r2SCAN's bands with HSE06's correction to the gap (with spin-orbit coupling) run on Zn2GeSiN4 (I-4), temperature: 300, carriers: electrons, doping: 19 finished: calculated band gap with spin-orbit coupling = 3.98 eV
derived from HSE06 and from r2SCAN's bands fitted to HSE06's (with spin-orbit coupling) run on indium antimonate (P21/c), temperature: 300, bands: hse06, carriers: electrons, doping: 19 finished: calculated band gap with spin-orbit coupling = 2.74 eV
r2SCAN meta-GGA run on Li5Sc4NbRh4HgSn5 (I-4) finished: calculated band gap with spin-orbit coupling = 1.06 eV
r2SCAN's bands with HSE06's correction to the gap (with spin-orbit coupling) run on InAlSb2 (I-42d), temperature: 300, carriers: electrons, doping: 19 finished: calculated band gap with spin-orbit coupling = 1.13 eV